Calculated properties

| Formula | Space group | System | Method | Remark | H − H(1T) [meV/atom] |
|---|---|---|---|---|---|
| TiSe2 | P63/mmc | at 2 GPa | PET-MAD-S 1.6 (machine-learned potential) | doubtful: it includes the strain energy of another functional's geometry | 133.8 |